DFT results

Within r2SCAN+rVV10, OsLi2Br6 in P-31m, No. 162 is found to have a principal component of the electric field gradient at the osmium site of -32.5 ×10²¹ V/m², an asymmetry parameter of the electric field gradient at Os of 0.95, an absolute value of eQV_zz/h at the osmium nucleus of 675 MHz and a highest nuclear quadrupole resonance frequency of osmium of 384 MHz. The 197Au Mössbauer spectrum of Nb2AuAl in I4/mmm was studied in r2SCAN meta-GGA, where its electric quadrupole splitting at the gold nucleus equals -2.46 mm/s, its principal component of the electric field gradient at the gold site equals -23.2 ×10²¹ V/m² and its asymmetry parameter of the electric field gradient at Au equals 0.00. Rh9MnW2 in P4/mmm, No. 123 was studied in r2SCAN+SOC, where its Mn orbital magnetic moment (spin quantization axis along c) equals 0.032 μ_B and its manganese orbital moment m_orb for S ∥ a equals 0.028 μ_B. VAgCsBr6 in C2, No. 5 was studied in r2SCAN+U+rVV10 shifted to the HSE06 gap, where its direct absorption coefficient at 589 nm equals 10 per μm. Within r2SCAN with HSE06 band edges, Pt_Pd in Pt2PdMgO6 in Cmmm, No. 65 (in equilibrium with the phases into which the crystal would decompose) (remark: further charges may be stable) is found to have a defect formation energy at mid-gap of 0.01 eV. Within r2SCAN+SOC, Cu2Pd3Fe in P4/mmm, No. 123 is found to have a MAE density of 0.15 MJ/m³, a magnetocrystalline anisotropy (MCA) of 0.073 meV per magnetic atom, a magnetic anisotropy field HK of 0.64 T, a κ (magnetic hardness) of 0.75 and a theoretical maximum energy product of 65 kJ/m³. F on O's site next to F on O's site in ZrSiO4 in I41/amd was studied in HSE06 hybrid DFT (remark: the host may rearrange around F_O(-1)), where its complex binding energy (F_O^- + F_O^- -> (F_O–F_O)^2-, positive if bound) equals -0.47 eV. Within r2SCAN+rVV10, P-43m Cu3TaS4(100) on I41/a BaWO4(001) is found to have an interface separation energy of 0.48 J m⁻². Within HSE06 hybrid DFT, Ge_i in magnesium germanium nitride in Cm, No. 8 (remark: further charges may be stable) is found to have a (2+/4+) transition level above the valence band of 0.94 eV, a (2+/4+) transition level below the conduction band of 1.82 eV, a (0/2+) transition level above the valence band of 1.97 eV and a (0/2+) transition level below the conduction band of 0.79 eV. the 2D heterostructure SnS/BiTeI was studied in r2SCAN+rVV10 with HSE06 band edges (remark: unreliable, as it has next to no gap; this method failed a lab check: barrier for holes), where its barrier height for holes going from the bottom layer to the top layer equals -1.160 eV. Within HSE06 hybrid DFT, F_S in Hg2CuBS4 in I-4, No. 82 is found to have a (−/+) transition level above the valence band of 0.93 eV and a (−/+) transition level below the conduction band of 0.32 eV. Zn2MgO3 in Cc, No. 9 was studied in r2SCAN meta-GGA, where its Mg root mean square displacement (1D RMSD) at 0 K equals 0.050 Å, its Zn root mean square displacement (1D RMSD) at 0 K equals 0.043 Å and its O root mean square displacement (1D RMSD) at 0 K equals 0.054 Å. The 197Au Mössbauer spectrum of NaAuSnTe2 in P2/c was studied in r2SCAN+rVV10, where its electric quadrupole splitting at the gold nucleus equals 3.59 mm/s, its principal component of the electric field gradient at the gold site equals 30.7 ×10²¹ V/m² and its asymmetry parameter of the electric field gradient at Au equals 0.80. Within r2SCAN meta-GGA, PtRhLaCa in Amm2, No. 38 is found to have a principal component of the electric field gradient at the lanthanum site of -2.79 ×10²¹ V/m² and an asymmetry parameter of the electric field gradient at La of 0.76. Ca2AuGa7 in P-4m2 was studied in r2SCAN meta-GGA, where its principal component of the electric field gradient at the gold site equals -14.5 ×10²¹ V/m² and its asymmetry parameter of the electric field gradient at Au equals 0.00. Within r2SCAN+SOC, Pt3Mn2Ti in Cmmm, No. 65 is found to have a m_orb(Ti) for M ∥ b of 0.016 μ_B and a Ti orbital magnetic moment (spin quantization axis along c) of -0.002 μ_B.